DFT results

crystal & space group & system & theory & remark & result \\
\hline
MgO & - & Rh-for-Mg substitution, substituted fraction x = 1/27 & PBEsol+SOC & - & net spin moment of the cell 0.996 μB; largest spin moment on one atom 0.730 μB; largest orbital moment on one atom, in size 0.009 μB \\
Ni2Fe2Pd3 & No. 8 & - & HSE06 hybrid DFT & - & net magnetic moment 1.31 μB per atom \\
La6RhSn2 & No. 189 & - & HSE06 hybrid DFT & - & computed band gap 0.00 eV \\
SrRhZn & - & (100) film, about 9 Å thick (on the ordered crystal's own axes) & HSE06 hybrid DFT & - & work function 2.97 eV \\
Cs2UBr6(111) surface & No. 225 & 6.4-Å-thick slab & HSE06 hybrid DFT & doubtful & computed band gap 3.12 eV \\
SrCaRu2Pb4O12 & P-1 & - & DFT (PBEsol) & - & density of states within about 0.4 eV of the Fermi level 0.382 states/eV per atom; spin polarisation near the Fermi level 10.60 %; largest spin moment on one atom 1.149 μB; energy of mixing from SrRuPb2O6 and CaRuPb2O6 in the P21/c structure 6.607 meV/atom \\
Ag4CuIn & Amm2 & (010) surface, 5.9 Å film & PET-MAD-S 1.6 (machine-learned potential) & - & surface energy 0.86 J/m² \\
InGa7P5As3 & No. 8 & neutral As-site vacancy (site 1 of 3), supercell size: 32 atoms, reference: pure elements & HSE06 hybrid DFT & doubtful: it includes the strain energy of another functional's geometry & formation energy 3.58 eV \\
ilmenite-type NaMnCl3 & - & - & rSCAN & - & largest spin moment on one atom 4.516 μB \\
Cu6SnWSe8 & No. 119 & Cd-for-Cu substitution, substituted fraction x = 1/12 & DFT (PBEsol) & - & lattice constant a 7.997 Å; lattice constant c 11.29 Å; mean distance from the doped site to its 4 nearest neighbours 2.622 Å; change in volume per atom 2.894 % \\
CdPd3O4 & Pm-3n & - & HSE06 hybrid DFT & - & density of states within about 0.4 eV of the Fermi level 0.054 states/eV per atom \\
Co4Ni3 & No. 176 & neutral Ni-site vacancy, 28-atom host supercell & SOGGA & doubtful & net spin moment of the cell 33.83 μB \\